{"formula": "BaLa4Au4", "sg": "Immm", "xc": "r²SCAN", "net moment [μB/atom]": 0.0}
{"formula": "V2SiO5", "sg": "Fddd", "xc": "r2SCAN+U", "net moment [μB/atom]": 0.0}
{"formula": "KVO3·H2O", "sg": "Pna21", "xc": "r²SCAN", "net moment [μB/atom]": 0.0}
{"formula": "Hf4Ge5Se5", "sg": "I4mm", "xc": "r2SCAN+rVV10", "net moment [μB/atom]": 0.0}
{"formula": "CdAl6As4Se4", "sg": "F-43m", "xc": "r2SCAN+rVV10", "net moment [μB/atom]": 0.0}
{"formula": "NaCa3CeV3O13", "sg": "P21", "xc": "r2SCAN+U", "net moment [μB/atom]": 0.0}
{"formula": "W3ReGa", "sg": "P4/nmm", "xc": "r²SCAN", "net moment [μB/atom]": 0.0}
{"formula": "PdPt2Sn3S3", "sg": "Pca21", "xc": "r2SCAN+rVV10", "net moment [μB/atom]": 0.0}
{"formula": "LiCaLuMg3N4", "sg": "P21/m", "xc": "r²SCAN", "net moment [μB/atom]": 0.0}
{"formula": "Sr2(SeO4)2·H2O", "sg": "P3121", "xc": "r²SCAN", "net moment [μB/atom]": 0.0}
{"formula": "La4Pb3", "sg": "I-43d", "xc": "r²SCAN", "net moment [μB/atom]": 0.0}
{"formula": "W2N3", "sg": "P63/mmc", "xc": "r²SCAN", "net moment [μB/atom]": 0.0}
{"formula": "BaScIr", "sg": "P4/nmm", "xc": "r²SCAN", "net moment [μB/atom]": 0.0}
{"formula": "Ca5GdF12", "sg": "R32", "xc": "r²SCAN", "remark": "the magnetic order is undecided", "net moment [μB/atom]": 0.4}
{"formula": "CdPt2Ru3O12", "sg": "Cmmm", "xc": "r²SCAN", "net moment [μB/atom]": 0.0}
{"formula": "MgSO4", "sg": "I-4", "xc": "HSEsol", "net moment [μB/atom]": 0.0}
{"formula": "Cu2CdGe3S8", "sg": "P2", "xc": "r²SCAN", "net moment [μB/atom]": 0.0}
{"formula": "Ba4Bi2RhIrO10", "sg": "P-1", "xc": "r²SCAN", "net moment [μB/atom]": 0.0}
{"formula": "AgBi8Sc7(BO3)16", "sg": "P-1", "xc": "r²SCAN", "net moment [μB/atom]": 0.0}
{"formula": "AlV2O4", "sg": "P21/m", "xc": "r²SCAN", "net moment [μB/atom]": 0.0}
{"formula": "LuInSe2", "sg": "P63/mmc", "xc": "r2SCAN+rVV10", "net moment [μB/atom]": 0.0}
{"formula": "Ag3AsO4", "sg": "P-43n", "xc": "r²SCAN", "net moment [μB/atom]": 0.0}
{"formula": "In4SnS4", "sg": "Pa-3", "xc": "HSEsol", "net moment [μB/atom]": 0.0}
{"formula": "Sc2ON", "sg": "P63/mmc", "xc": "r²SCAN", "net moment [μB/atom]": 0.0}
{"formula": "Tl2S", "sg": "P63/mmc", "xc": "HSE06+D3", "net moment [μB/atom]": 0.0}
{"formula": "nepheline (NaAlSiO4)", "sg": "P63", "xc": "r²SCAN", "net moment [μB/atom]": 0.0}
{"formula": "Ni2B", "sg": "I4/mcm", "xc": "r²SCAN", "net moment [μB/atom]": 0.0}
{"formula": "K3MoO5", "sg": "P21/c", "xc": "r2SCAN+U", "remark": "the magnetic order is undecided", "net moment [μB/atom]": 0.1}
{"formula": "HgZn3Ga4As4Te4", "sg": "Pm", "xc": "r2SCAN+rVV10", "net moment [μB/atom]": 0.0}
{"formula": "Ba6Mg20In3", "sg": "R-3m", "xc": "r²SCAN", "net moment [μB/atom]": 0.0}
{"formula": "MnAl4", "sg": "Im-3m", "xc": "r²SCAN", "net moment [μB/atom]": 0.0}
{"formula": "MoC", "sg": "I41md", "xc": "r²SCAN", "net moment [μB/atom]": 0.0}